According to HSE06, a (001) slab of mackinawite (ferrous sulfide) (S termination above 2 Fe, from the bulk band edges) has a surface IP of 6.0 eV.

According to r2SCAN+U, a (201) slab of Ni₃O₈Zn₂ (C2/m, monoclinic) (half a layer of Ni termination above 2 O, from the bulk band edges) has a surface IP of 6.5 eV.